Computed values

When ZnAs2 (space group P21/c) is calculated with r²SCAN, the formation energy is -0.23 eV/atom. Experiment gives ZnAs2 (P21/c) a formation enthalpy of -7.6 kcal/mol (298 K).

We ran r²SCAN+rVV10 on YScSb (space group P4/nmm) and found that its formation energy is -1.03 eV/atom.